crystal & case & theory & remark & result \\
\hline
Pt(acac)2 + Zn(C$_{2}$H$_{5}$)$_{2}$ → Pt(C$_{2}$H$_{5}$)(acac) + Zn(C$_{2}$H$_{5}$)(acac) ligand-transfer reaction in the gas phase & acac: acetylacetonate & PBE0-D3(BJ)//ωB97X-D3(BJ) & not checked against measurements; a species has a lower, rearranged form & enthalpy of reaction at 298 K -27.8 kJ/mol \\
gas-phase conversion of SiBr$_{4}$ to SiBr$_{3}$OCHO via protonolysis by HCOOH with release of HBr & - & PBE0-D3(BJ)//ωB97X-D3(BJ) & - & enthalpy of reaction at 298 K 7.7 kJ/mol \\
the gas-phase silylation Al(CH3)2Cl + SiH4 → Al(SiH3)(CH3)Cl + CH4 & - & r²SCAN-D4//ωB97X-D3(BJ) & not checked against measurements & enthalpy of reaction at 298 K -2.1 kJ/mol \\
the gas-phase reaction HCl + cyclo[CH2SiH2CH2SiH2] → CH3SiH2CH2SiH2Cl & second reactant: a molecular model of a carbosilane ring of two Si; surface modeled: a low-k organosilicate & r²SCAN-D4//ωB97X-D3(BJ) & not checked against measurements & enthalpy of reaction at 298 K -178.0 kJ/mol \\
gas-phase reaction SiBr2 → SiBr + Br & - & rev-vdW-DF2//PBE0-D3(BJ) & - & reaction enthalpy at 298 K 363.3 kJ/mol \\
the gas-phase reaction CoH(PF3)4 → CoH(PF3)3 + PF3 & - & CCSD(T)//PBE0-D3(BJ) & the same calculation in ωB97M-V missed its lab check & reaction enthalpy at 298 K 205.5 kJ/mol \\
the gas-phase reaction Ti(N(CH3)2)4 → Ti(N(CH3)2)3 + N(CH3)2 & - & r²SCAN-D4//PBE0-D3(BJ) & not checked against measurements & reaction enthalpy at 298 K 323.8 kJ/mol \\
gas-phase reaction CH3CHCHC(CH3)O → CH3CHCHCO + CH3 & - & optB88-vdW//PBE0-D3(BJ) & - & reaction enthalpy at 298 K 330.1 kJ/mol \\